Computed values

When C interstitial near the nitrided SiO₂/4H-SiC interface on the polar faces (5.5 Å into the amorphous SiO2 from interface 1, the Si face, (0001), of 4H-SiC against nitrided SiO2, bonded to 1 O + 1 Si at charge +2, bonded to 1 O + 2 Si at charge -1) is calculated with HSE06 (remark: one site in one model), the integrated spin density in charge state +1 is 1 Bohr magnetons, the nearest-neighbor distance of the C atom, to O, charge state +1 is 1.210 Å, the IAO atomic charge of C for the defect in charge state +1 is 0.11 e and the largest atomic Hirshfeld spin population, on C, charge state +1 is 0.61 Bohr magnetons.